Calculated properties

Compound, Symmetry, Case, Functional, Remark, Result
AlNbCN, #156, "molybdenum at the niobium position (next to 1 C and 4 N), 1-in-12 replacement", r²SCAN, -, DOS near EF (about ±0.4 eV) 0.163 states/eV per atom
C15 NbCo2, #227, "antimony at the niobium position, 1-in-8 replacement", HSE06, -, DOS near EF (about ±0.4 eV) 0.767 states/eV per atom
Zr-Pt-In compound ZrPtIn5, #123, -, TM, -, DOS near EF (about ±0.4 eV) 0.466 states/eV per atom
beta′-Mg9Si5, -, "aluminum at the silicon position (site 2 of 3), 1-in-10 replacement", AM05, -, DOS near EF (about ±0.4 eV) 0.216 states/eV per atom
Ru-Rh-Co-Ni compound RuRhCoNi2, #8, -, r²SCAN, -, DOS near EF (about ±0.4 eV) 1.141 states/eV per atom; spin polarization ratio near the Fermi energy -20.17 %; maximum site-projected spin moment 2.063 Bohr magnetons; excess enthalpy over a mechanical mixture of Cm RuRhCo3 and Cm RuRhNi3 4.701 meV/atom
La-Ag-Zn compound La4AgZn3, #123, "magnesium at the silver position, 1-in-4 replacement", EV93, -, DOS near EF (about ±0.4 eV) 0.972 states/eV per atom
Ti-Mn-Pd-Zn compound TiMnPd6Zn8, #139, -, r²SCAN, doubtful, DOS near EF (about ±0.4 eV) 0.369 states/eV per atom; spin polarization ratio near the Fermi energy -8.11 %; maximum site-projected spin moment 3.875 Bohr magnetons; excess enthalpy over a mechanical mixture of P4/mmm MnPd3Zn4 and P4/mmm TiPd3Zn4 -6.305 meV/atom
CaRh6Ge3Sb, #187, -, PBEsol, -, DOS near EF (about ±0.4 eV) 0.400 states/eV per atom
iridium tin selenide (IrSnSe4), #12, "chlorine at the selenium position (next to 1 Ir and 2 Sn), 1-in-24 replacement", r²SCAN+D3(BJ)-ATM, -, DOS near EF (about ±0.4 eV) 0.539 states/eV per atom
scandium titanium tin nitride (ScTiSnN), #164, "carbon at the nitrogen position (next to 6 Ti), 1-in-8 replacement", HSE06, -, DOS near EF (about ±0.4 eV) 0.374 states/eV per atom
hafnium tantalum niobium carbide (Hf3Ta3NbC7), #1, "chlorine at the carbon position (site 4 of 7), 1-in-14 replacement", MS0, -, DOS near EF (about ±0.4 eV) 0.283 states/eV per atom
La-Ni-Au-Sn compound LaNiAuSn2, #67, "arsenic at the tin position (5-fold site), 1-in-12 replacement", HSE06, -, DOS near EF (about ±0.4 eV) 0.317 states/eV per atom
B20 NiSi, -, "gallium at the silicon position, 6.25% Ga doping", r²SCAN, -, DOS near EF (about ±0.4 eV) 0.309 states/eV per atom
Ag-In-Sn compound Ag3In4Sn, #156, "lead at the indium position (next to 3 Ag and 9 In), 1-in-16 replacement", r²SCAN, doubtful, DOS near EF (about ±0.4 eV) 0.362 states/eV per atom
zirconium aluminum oxide (Zr3Al2O), #213, -, r²SCAN+rVV10, -, DOS near EF (about ±0.4 eV) 0.467 states/eV per atom
MgAuBiTe3, P21/m, "Na substituting for Mg, 1 in 4", MS0, -, DOS near EF (about ±0.4 eV) 0.125 states/eV per atom
famatinite Cu3SbS4, #121, -, LDA, -, DOS near EF (about ±0.4 eV) 0.301 states/eV per atom
Pt4NiAl4Co, Amm2, -, PBEsol, -, DOS near EF (about ±0.4 eV) 0.523 states/eV per atom; spin polarization ratio near the Fermi energy -12.89 %; shear modulus (VRH average) 84.89 GPa; E_VRH 224.0 GPa; highest Gamma-point phonon wavenumber of the calculated cell 364.3 cm⁻¹; maximum site-projected spin moment 0.188 Bohr magnetons
Sr-Mg-Rh compound SrMg2Rh2, #139, "calcium at the magnesium position, 10% Ca doping", HSE06, -, DOS near EF (about ±0.4 eV) 0.310 states/eV per atom
AlB2-type NbB2, #191, -, rev-vdW-DF2, -, DOS near EF (about ±0.4 eV) 0.320 states/eV per atom
TaNi5, F-43m, "neutral Ni vacancy (16-fold site), 24-atom cell", HSE06, -, DOS near EF (about ±0.4 eV) 0.465 states/eV per atom
HfZr4TiN6, Pm, "neutral Zr vacancy (site 4 of 4), 24-atom cell", r²SCAN, -, DOS near EF (about ±0.4 eV) 0.298 states/eV per atom
tin germanide (SnGe13), #1, "neutral tin interstitial, periodic cell with 28 atoms", GFN1-xTB (tight binding), doubtful: a label or description may not fit the structure that was computed, DOS near EF (about ±0.4 eV) 0.162 states/eV per atom
Mg-Au compound Mg3Au, #185, "copper at the gold position, 1-in-6 replacement", PBEsol, -, DOS near EF (about ±0.4 eV) 0.315 states/eV per atom